ordered In₀.₆Al₀.₄N (R3m), Pb replacing In (site 2 of 3), 1 in 12 by GGA-PBE (remark: doubtful: the moment doesn't fit the electron count, so bands are partly filled on this k-mesh) -> total magnetization of the cell 0.703 μB, max. atomic spin moment m_s 0.156 μB